Relaxed structures from a DFT study of these cases:
- a Si dangling bond (backed by two Si and one O) with Sb in place of the Si near the interface of HfO2 on Si(001)
- a Si dangling bond (backed by two Si and one O) near the interface of HfO2 on Si(001)

They can include metastable forms and reference structures, such as a clean host or a free molecule. Learned potentials proposed many of the starting structures, and made any amorphous part.

A periodic cell (H3Hf39O90SbSi103, charge +1, net moment 1 μB), relaxed in r2SCAN:
236
Lattice="10.8885 0 0 0 10.8885 0 -0.3885 -0.5417 31.6355" pbc="T T T"
O 1.377 9.443 0.059
O 1.201 4.159 0.282
Sb 2.65 7.941 0.303
Si 7.654 8.388 0.38
Si 0.173 10.491 0.364
Si 5.383 10.724 0.434
Si 2.408 3.074 0.538
Si 7.454 3.181 0.725
Si 5.837 4.975 0.716
Si 10.863 5.183 0.654
Si 1.228 1.319 1.662
Si 9.347 9.488 1.675
Si 6.552 1.346 1.843
Si 9.302 4.02 1.923
Si 3.982 4.105 1.92
Si 6.707 6.798 1.888
Si 3.954 9.512 1.882
Si 1.121 6.738 1.982
Si 8.031 -0.017 3.101
Si 10.734 2.605 3.14
Si 2.54 0.011 3.151
Si 5.302 8.132 3.227
Si 10.636 8.175 3.191
Si 5.227 2.662 3.278
Si 2.59 5.44 3.267
Si 8.058 5.472 3.289
Si 9.365 1.305 4.534
Si 1.198 4.013 4.524
Si 1.166 9.527 4.514
Si 6.685 9.52 4.522
Si 3.878 1.306 4.603
Si 6.635 4.066 4.568
Si 3.92 6.809 4.609
Si 9.397 6.808 4.637
Si 5.298 -0.041 5.908
Si 10.707 -0.035 5.922
Si 2.535 2.688 5.943
Si 8.012 2.689 5.902
Si 5.274 5.42 5.946
Si 10.767 5.401 5.921
Si 2.527 8.17 5.915
Si 8.002 8.168 5.94
Si 1.171 1.332 7.281
Si 6.645 1.331 7.277
Si 3.906 4.053 7.299
Si 9.376 4.053 7.257
Si 1.21 6.775 7.295
Si 6.641 6.797 7.278
Si 3.918 9.503 7.262
Si 9.36 9.505 7.309
Si 2.557 -0.023 8.618
Si 10.718 2.704 8.644
Si 8.018 5.428 8.61
Si 5.261 8.137 8.639
Si 7.993 -0.025 8.673
Si 5.281 2.688 8.653
Si 2.562 5.418 8.682
Si 10.719 8.129 8.662
Si 3.89 1.326 9.999
Si 9.367 1.354 10.004
Si 1.184 4.046 10.027
Si 6.661 4.084 9.967
Si 3.939 6.777 10.026
Si 9.358 6.757 10.014
Si 1.217 9.503 9.981
Si 6.605 9.492 10.013
Si -0.128 -0.005 11.338
Si 8.019 2.752 11.346
Si 5.228 -0.035 11.382
Si 2.546 2.677 11.398
Si 5.308 5.399 11.378
Si 10.723 5.411 11.408
Si 7.947 8.091 11.363
Si 2.565 8.15 11.365
Si 6.582 1.429 12.62
Si 9.36 9.493 12.582
Si 3.942 4.034 12.72
Si 1.246 6.768 12.72
Si 1.195 1.324 12.79
Si 9.365 4.061 12.79
Si 6.627 6.729 12.803
Si 3.882 9.486 12.783
Si 7.991 0.045 13.822
Si 10.692 8.149 13.966
Si 5.278 2.698 14.141
Si 2.648 5.414 14.104
Si 5.217 8.084 14.146
Si 2.542 -0.033 14.197
Si -0.129 2.725 14.172
Si 7.994 5.369 14.213
Si 6.671 9.598 15.147
Si 9.239 1.327 15.309
Si 9.465 6.768 15.409
Si 1.12 9.421 15.436
Si 1.303 4.093 15.508
Si 3.962 1.307 15.552
Si 6.596 4.026 15.613
Si 3.922 6.728 15.642
Si 8.102 8.346 16.451
Si 10.323 10.603 16.57
Si 0.336 5.87 16.731
Si 1.986 7.624 16.671
Si 5.548 -0.014 16.763
Si 7.683 2.297 16.805
Si 2.903 2.961 16.895
Si 5.139 5.206 17.115
O 9.171 9.486 17.193
O 6.634 1.109 17.323
O 6.959 7.649 17.321
O 4.02 4.022 17.548
O 10.58 0.424 18.027
H 8.379 2.838 17.996
O 4.991 9.891 17.955
H 2.175 8.053 18.073
O -0.016 5.41 18.231
O 2.333 2.307 18.269
O 5.724 5.756 18.537
Hf 5.967 7.995 19.056
Hf 9.223 10.231 19.321
O 7.716 8.975 19.397
Hf 0.992 1.398 19.477
O 1.664 10.291 19.541
O 3.902 7.885 19.577
Hf 3.667 9.998 19.714
O 10.568 2.837 19.785
O 8.571 6.144 19.841
O 8.08 0.9 19.879
O 4.333 1.056 19.926
O 5.978 3.013 20.027
Hf 10.107 4.855 19.984
Hf 3.949 3.164 20.24
O 10.112 8.739 20.305
O 2.482 4.55 20.489
Hf 6.83 4.948 20.46
O 5.489 9.713 20.612
O 8.505 3.774 20.675
O 10.481 0.375 20.788
Hf 6.246 0.881 20.778
O 6.516 7.123 20.754
O 2.09 1.967 21.074
O 4.816 5.053 21.064
Hf 3.331 6.611 21.145
Hf 8.385 7.849 21.178
Hf 9.204 2.004 21.395
O 0.348 5.28 21.547
Hf 0.854 9.575 21.485
O 1.52 7.644 21.582
O 2.948 10.067 21.637
O 7.627 9.899 21.878
O 7.3 1.935 22.185
O 4.06 2.867 22.258
Hf 1.656 3.812 22.294
O 4.416 7.667 22.33
O 9.138 6.35 22.413
O 6.903 4.941 22.503
O 5.239 0.453 22.643
O -0.226 2.827 22.561
Hf 3.194 0.859 22.761
Hf 5.698 9.108 22.759
O 3.035 5.432 22.937
O 10.183 8.739 22.851
Hf 0.16 6.768 23.007
Hf 5.022 4.529 23.239
O 7.42 7.969 23.246
O 1.074 -0.242 23.264
O 9.222 0.775 23.395
O 2.037 2.262 23.686
Hf 8.621 9.761 23.721
Hf 7.84 6.014 24.024
Hf 0.208 1.481 24.097
Hf 6.783 1.491 24.1
O 0.863 5.042 24.062
O 1.636 7.731 24.349
O 6.004 3.257 24.417
O 6.679 10.357 24.434
O 3.299 -0.254 24.501
O 5.73 6.001 24.516
O 9.934 6.66 24.84
O 4.97 8.595 24.754
Hf 2.62 5.995 24.952
O 3.67 4.241 25.096
O 8.548 4.423 25.213
Hf 1.653 9.576 25.279
O 0.252 2.863 25.548
O 5.124 1.34 25.586
O 8.871 9.619 25.707
O 0.728 0.403 25.801
O 8.001 1.516 25.763
Hf 10.515 4.804 25.772
O 7.654 7.049 25.847
Hf 4.787 10.278 25.897
Hf 5.678 7.261 26.102
Hf 4.381 2.994 26.418
O 1.412 5.658 26.545
O 3.661 6.837 26.491
Hf 9.415 7.776 26.579
O 0.351 8.713 26.741
Hf 7.794 3.293 26.844
O 3.058 9.489 26.791
O 5.936 4.195 26.9
O 6.234 9.205 27.05
Hf 8.013 -0.129 27.309
O 2.507 2.692 27.349
Hf 0.477 1.827 27.369
O 9.771 3.38 27.361
O 9.894 5.991 27.513
O 4.494 0.333 27.94
O 9.824 0.491 27.867
O 7.095 1.706 28.011
Hf 2.33 6.663 28.114
O 6.115 6.74 28.117
O 8.894 8.897 28.223
O 1.43 0.22 28.569
O 7.825 4.329 28.745
O 3.674 5.288 28.677
Hf -0.079 9.728 28.721
O 4.735 2.956 28.771
Hf 3.124 9.936 28.803
Hf 5.856 4.896 28.88
Hf 10.081 4.623 29.023
O 1.648 8.457 28.993
O 0.527 2.975 29.1
O 6.943 -0.434 29.189
Hf 2.503 3.622 29.158
O 1.194 5.365 29.18
Hf 6.383 8.489 29.177
Hf 5.639 1.171 29.278
O 4.402 8.475 29.266
O 7.5 7.36 30.493
O 10.139 10.294 30.517
O 4.449 -0.007 30.667
O 2.781 2.431 30.743
O 5.357 4.876 30.801
H 7.287 2.3 30.885
O 9.774 5.123 30.922
O 6.108 9.03 31.592

A periodic cell (H3Hf39O90SbSi103, charge +2), relaxed in r2SCAN:
236
Lattice="10.8885 0 0 0 10.8885 0 -0.3885 -0.5417 31.6355" pbc="T T T"
O 1.38 9.46 0.079
O 1.189 4.167 0.296
Sb 2.649 7.953 0.292
Si 7.651 8.404 0.381
Si 0.167 10.5 0.359
Si 5.384 10.741 0.435
Si 2.4 3.086 0.537
Si 7.452 3.192 0.723
Si 5.835 4.985 0.713
Si 10.851 5.196 0.651
Si 1.218 1.331 1.66
Si 9.343 9.502 1.678
Si 6.548 1.363 1.847
Si 9.292 4.034 1.924
Si 3.977 4.117 1.92
Si 6.702 6.812 1.887
Si 3.95 9.524 1.876
Si 1.118 6.752 1.973
Si 2.533 0.022 3.145
Si 8.025 -0.003 3.103
Si 10.725 2.618 3.138
Si 5.296 8.147 3.223
Si 10.631 8.188 3.188
Si 5.221 2.678 3.282
Si 2.578 5.451 3.263
Si 8.048 5.487 3.29
Si 9.364 1.312 4.531
Si 1.194 4.02 4.519
Si 1.166 9.533 4.507
Si 6.683 9.529 4.518
Si 3.875 1.312 4.597
Si 6.635 4.074 4.569
Si 3.92 6.815 4.599
Si 9.397 6.817 4.632
Si 5.293 -0.032 5.908
Si 10.703 -0.028 5.923
Si 2.529 2.697 5.94
Si 8.009 2.697 5.904
Si 5.269 5.43 5.946
Si 10.762 5.409 5.92
Si 2.523 8.178 5.912
Si 7.998 8.178 5.938
Si 1.176 1.332 7.274
Si 6.647 1.332 7.272
Si 3.908 4.054 7.29
Si 9.379 4.055 7.253
Si 1.213 6.776 7.288
Si 6.646 6.8 7.272
Si 3.921 9.502 7.256
Si 9.363 9.506 7.303
Si 2.556 -0.022 8.619
Si 10.719 2.707 8.644
Si 8.018 5.431 8.611
Si 5.262 8.14 8.639
Si 7.992 -0.021 8.674
Si 5.279 2.692 8.652
Si 2.561 5.42 8.682
Si 10.719 8.132 8.662
Si 3.896 1.323 9.992
Si 9.374 1.351 9.999
Si 1.191 4.042 10.022
Si 6.664 4.082 9.96
Si 3.945 6.774 10.019
Si 9.365 6.754 10.009
Si 1.221 9.499 9.977
Si 6.611 9.489 10.008
Si -0.127 -0.007 11.341
Si 8.022 2.751 11.346
Si 5.23 -0.036 11.384
Si 2.55 2.674 11.401
Si 5.31 5.398 11.379
Si 10.725 5.409 11.41
Si 2.568 8.147 11.364
Si 7.951 8.09 11.366
Si 6.588 1.424 12.614
Si 9.368 9.486 12.581
Si 3.949 4.029 12.715
Si 1.254 6.761 12.715
Si 1.2 1.318 12.787
Si 9.371 4.056 12.786
Si 6.635 6.725 12.799
Si 3.886 9.481 12.776
Si 7.996 0.041 13.831
Si 10.699 8.144 13.972
Si 5.287 2.696 14.145
Si 2.653 5.408 14.109
Si 5.219 8.079 14.147
Si 2.545 -0.039 14.199
Si -0.128 2.719 14.172
Si 7.997 5.365 14.218
Si 6.665 9.598 15.142
Si 9.242 1.328 15.313
Si 9.466 6.764 15.405
Si 1.125 9.417 15.439
Si 3.966 1.305 15.538
Si 1.299 4.09 15.499
Si 6.601 4.024 15.614
Si 3.926 6.726 15.639
Si 8.097 8.345 16.464
Si 10.323 10.6 16.577
Si 0.339 5.869 16.739
Si 1.993 7.624 16.677
Si 5.547 -0.015 16.771
Si 7.687 2.298 16.816
Si 2.899 2.956 16.895
Si 5.139 5.204 17.12
O 9.167 9.484 17.185
O 6.634 1.108 17.315
O 6.947 7.644 17.314
O 4.016 4.02 17.526
O 4.984 9.888 17.948
O 10.578 0.417 18.029
H 8.38 2.837 18.008
H 2.191 8.05 18.078
O -0.012 5.4 18.231
O 2.323 2.288 18.25
O 5.719 5.752 18.538
Hf 5.965 7.988 19.071
Hf 9.225 10.228 19.33
O 7.72 8.967 19.389
Hf 0.995 1.395 19.488
O 1.662 10.285 19.539
O 3.902 7.879 19.576
Hf 3.664 9.994 19.721
O 10.569 2.832 19.783
O 8.571 6.136 19.836
O 8.081 0.898 19.876
O 4.341 1.049 19.925
O 5.986 3.01 20.023
Hf 10.107 4.849 19.992
Hf 3.963 3.156 20.269
O 10.116 8.732 20.302
O 2.489 4.539 20.493
Hf 6.836 4.938 20.472
O 5.493 9.698 20.605
O 8.511 3.769 20.688
O 10.482 0.37 20.79
Hf 6.251 0.862 20.783
O 6.52 7.114 20.759
O 2.1 1.962 21.076
O 4.821 5.044 21.075
Hf 3.33 6.602 21.149
Hf 8.392 7.844 21.18
Hf 9.204 1.996 21.404
O 0.353 5.276 21.547
Hf 0.855 9.567 21.488
O 1.522 7.638 21.583
O 2.948 10.06 21.638
O 7.63 9.897 21.869
O 7.296 1.927 22.187
O 4.077 2.852 22.273
Hf 1.655 3.808 22.3
O 4.417 7.661 22.329
O 9.139 6.342 22.408
O 6.908 4.931 22.511
O 5.238 0.433 22.643
O -0.223 2.822 22.561
Hf 3.194 0.847 22.771
O 10.181 8.733 22.845
Hf 5.699 9.098 22.763
O 3.037 5.425 22.939
Hf 0.16 6.764 23.008
O 7.426 7.968 23.244
O 1.075 -0.248 23.265
Hf 5.026 4.524 23.252
O 9.226 0.772 23.39
O 2.038 2.256 23.688
Hf 8.622 9.76 23.721
Hf 7.843 6.013 24.025
Hf 0.209 1.476 24.1
Hf 6.779 1.488 24.103
O 0.862 5.037 24.061
O 1.632 7.727 24.35
O 6.016 3.259 24.435
O 6.685 10.353 24.436
O 3.294 -0.265 24.505
O 5.731 6.001 24.515
O 9.931 6.658 24.838
O 4.971 8.592 24.752
Hf 2.619 5.99 24.953
O 3.671 4.237 25.096
O 8.549 4.423 25.21
Hf 1.651 9.569 25.282
O 0.251 2.859 25.549
O 5.115 1.336 25.573
O 8.881 9.618 25.705
O 0.727 0.398 25.804
O 8.003 1.515 25.758
Hf 10.514 4.8 25.77
O 7.652 7.048 25.848
Hf 4.788 10.275 25.897
Hf 5.675 7.258 26.103
Hf 4.379 2.99 26.418
O 1.409 5.651 26.544
O 3.658 6.835 26.49
Hf 9.412 7.773 26.579
Hf 7.787 3.297 26.835
O 0.354 8.703 26.752
O 3.059 9.48 26.794
O 5.928 4.201 26.902
O 6.235 9.206 27.048
Hf 8.013 -0.125 27.301
O 2.504 2.693 27.348
Hf 0.475 1.826 27.37
O 9.764 3.377 27.359
O 9.892 5.987 27.51
O 4.489 0.338 27.933
O 9.822 0.49 27.866
O 7.087 1.71 27.998
Hf 2.316 6.663 28.108
O 6.111 6.744 28.118
O 8.888 8.895 28.221
O 1.427 0.22 28.571
O 7.819 4.331 28.743
O 3.665 5.297 28.68
Hf -0.081 9.727 28.714
O 4.729 2.962 28.774
Hf 3.122 9.936 28.797
Hf 5.851 4.9 28.877
Hf 10.071 4.622 29.019
O 1.65 8.457 29.004
O 0.523 2.977 29.1
O 6.945 -0.425 29.186
Hf 2.499 3.628 29.153
O 1.185 5.368 29.182
Hf 6.392 8.496 29.168
Hf 5.635 1.174 29.269
O 4.416 8.498 29.284
O 7.501 7.373 30.499
O 10.132 10.289 30.514
O 4.454 0.016 30.676
O 2.775 2.446 30.748
O 5.35 4.888 30.803
H 7.295 2.308 30.889
O 9.761 5.129 30.921
O 6.114 9.049 31.611
